DFT results

compound & space group & case & theory & remark & mean radial shift ⟨Δr⟩ of the defect's first neighbours (negative if inward) [angstrom] & maximum host-atom displacement [angstrom] \\
\hline
trigonal Al2ZnNi2 & P-3m1 & neutral vacancy on the nickel sublattice (V_{Ni}), 30-atom supercell & DFT-r2SCAN & - & 0.005 & 0.114 \\
tetragonal Pb2RbBr5 & I4/mcm & neutral vacancy on the rubidium sublattice (V_{Rb}), 32-atom supercell & DFT-r2SCAN & - & 0.073 & 0.139 \\
trigonal GeSi11 & P31m & neutral vacancy on the silicon sublattice (V_{Si}) (site 1 of 5), 36-atom supercell & DFT-r2SCAN & - & -0.104 & 0.259 \\
tetragonal InZrY2O & P4/mmm & neutral zirconium-on-yttrium antisite (Zr_{Y}), 30-atom supercell & DFT-r2SCAN & - & -0.020 & 0.110 \\
TiFe3Al2 & P4/mmm & neutral Al vacancy, 24-atom cell & DFT-PBEsol & - & -0.173 & 0.274 \\
rhombohedral Al3In5As4Sb4 & R3m & neutral vacancy on the indium sublattice (V_{In}) (site 1 of 5), 64-atom supercell & DFT-r2SCAN & - & -0.209 & 0.389 \\
hexagonal SnNi2Sb & P-6m2 & neutral vacancy on the nickel sublattice (V_{Ni}), 32-atom supercell & DFT-r2SCAN & - & -0.021 & 0.065 \\
tetragonal Cu3Hf5 & P4/mmm & neutral vacancy on the copper sublattice (V_{Cu}) (13-fold site), 32-atom supercell & DFT-r2SCAN & - & -0.035 & 0.087 \\
MgBe2P2 & P-3m1 & neutral Be vacancy, 45-atom cell & DFT-r2SCAN & - & 0.024 & 0.100 \\
tetragonal Al4PdPt3Sr2 & P-4m2 & neutral platinum-on-aluminum antisite (Pt_{Al}) (site 1 of 3), 30-atom supercell & DFT-r2SCAN & - & 0.129 & 0.133 \\
TaRhCoZn & F-43m & neutral Ta-on-Co antisite, 32-atom cell & DFT-r2SCAN & doubtful & 0.080 & 0.081 \\
orthorhombic Cs4Ag2PBi & Amm2 & neutral silver-on-bismuth antisite (Ag_{Bi}), 32-atom supercell & DFT-r2SCAN & - & 0.298 & 0.473 \\
rhombohedral Al3GaP2As2 & R3m & neutral vacancy on the gallium sublattice (V_{Ga}), 32-atom supercell & DFT-r2SCAN & - & 0.043 & 0.050 \\
Fe3PtNi4 & Pmmm & neutral Pt vacancy, 32-atom cell & DFT-r2SCAN & - & -0.053 & 0.123 \\
YNiZn11 & P-1 & neutral Zn vacancy (next to 10 Zn), 26-atom cell & DFT-r2SCAN & - & -0.070 & 0.161 \\
tetragonal ZnAg5Mg & P4/mmm & neutral silver-on-magnesium antisite (Ag_{Mg}), 28-atom supercell & DFT-r2SCAN & - & 0.001 & 0.003 \\